According to r²SCAN+rVV10, the reaction O-H* + HfCp(NMe2)3 → O-Hf(NMe2)3* + CpH (first ligand exchange) on hydroxylated monoclinic HfO2(-111) surface with terminal and bridging OH densities of 2.3 and 2.3 nm⁻², respectively (in-plane supercell area 1.31 nm²) (remark: not checked against measurements) has an E_ads before reaction (negative = bound) of -1.25 eV, an E(separated products) − E(separated reactants) of -2.63 eV, an E_rxn with the gaseous product still adsorbed, relative to the separated reactants of -3.15 eV and an energy cost of desorbing the gaseous product from the surface of 0.52 eV.
According to r²SCAN, Hf0.5Zr0.5O2 in the antipolar Pbca phase with Sn substituting on 6.25% of cation sites and uncompensated V_O on 3.12% of O sites (fully relaxed, single Hf15Zr15Sn2O62 SQS) (remark: not checked against measurements) has a shortest lattice parameter of the pseudocubic cell of 5.008 Å, an intermediate-length cell edge in the pseudocubic setting of 5.106 Å and a length of the longest pseudocubic cell edge of 5.259 Å.
At the LAK on r²SCAN geometries level, an In atom (bonded to 5 O at 2.06 to 2.17 Å) in amorphous oxide with a metal composition of In:Ga:Zn = 1:1:2 (pristine, quenched model 2) (remark: such values missed their lab check, which had only other elements; a learned potential made the glass; the sign means little, as η is near 1) shows a ¹¹⁵In C_Q of 131 MHz.
According to scalar-relativistic LDA, a pair of neutral Be and As atoms in vacuum (state: lowest found, energy reference: free atoms) (remark: not checked against measurements) has an interaction energy at a separation of 0.35 Å of 769.8 eV, an interaction energy at a separation of 0.4 Å of 561.9 eV, an interaction energy at a separation of 0.45 Å of 414.4 eV, an interaction energy at a separation of 0.5 Å of 306.5 eV, an interaction energy at a separation of 0.6 Å of 171.8 eV and an interaction energy at a separation of 0.7 Å of 101.4 eV.
At the transition-state theory on optB88-vdW//r²SCAN+rVV10 level, the reaction C5H9O2* + H* → tBuCOOH at a full inhibitor layer of pivalic acid (bound by tBuCOOH + OH* → C5H9O2* + H2O; 2.8 per nm²) on amorphous SiO2 with 4.1 OH/nm² (in-plane cell area 1.45 nm²) (remark: r2SCAN+rVV10 missed its lab check on layers' densities and losses; one patch of a glass that a learned potential made; the slab has a lower form; with estimated vibrations) shows an EA (Arrhenius) for volatile product desorption at 250 °C of 0.89 eV and a log10(k_des/s⁻¹) of the gaseous product at 250 °C of 8.3.
At the HSE06 on r²SCAN+rVV10 geometries level, an SnS-type monolayer of SnSe (at +4% strain along the armchair axis with the other axis held, uniform polarization reversal at fixed lattice) (remark: not checked against measurements; not at this method's own saddle) shows a polarization switching barrier of 120.76 meV per 4-atom cell.
According to LDA, Pca21-phase ZrO2 with Ce on 12.5% of cation sites, the Ce dopants taking adjacent cation planes normal to the polar phase's c axis in succession (no applied stress, Zr28Ce4O64 supercell, polarization reversed uniformly by way of the tetragonal phase) (remark: the same calculation in r2SCAN+rVV10 missed its lab check; real films switch at far lower fields) has an intrinsic coercive field from the maximum slope of the switching path, forward of 7.6 MV/cm and an Ec (intrinsic, max. path slope, backward) of 7.5 MV/cm.
At the r²SCAN+rVV10//rev-vdW-DF2 level, the reaction MoBr4* + Si* → MoBr3* + SiBr* on the Mo(110) surface (remark: the same calculation in rev-vdW-DF2 missed its lab check; the barrier may be far too high, as the path may not begin at the reactant's lowest pose; only an estimate, as no saddle converged; a reactant or product has no intact minimum) shows a barrier height from the separately adsorbed reactants of 1.76 eV.